Calculated properties

Ga6P3As2Sb (space group Pm), neutral Sb-on-As antisite (site 1 of 2), 24-atom cell; HSE06; calculated largest gap near EF 1.372 eV; calculated occupied-unoccupied gap 1.372 eV